DFT results

## Cs₂LiVO₄ in Cmc2₁
derived from the study of a defect (r²SCAN, against HSE06's band edges), and from the study of self-trapping (r²SCAN, with the carrier's self-interaction removed) results
energy change on substituting a proton for a hole: -1.13 eV

## CaZnSi₃O₈ in P1̄
derived from the study of a defect (r²SCAN, against HSE06's band edges), and from the study of self-trapping (r²SCAN, with the carrier's self-interaction removed) results
energy change on substituting a proton for a hole: -1.24 eV

## gamma-yttrium disilicate in P2₁/c
derived from the study of a defect (r²SCAN, against HSE06's band edges), and from the study of self-trapping (r²SCAN, with the carrier's self-interaction removed) results
energy change on substituting a proton for a hole: -1.28 eV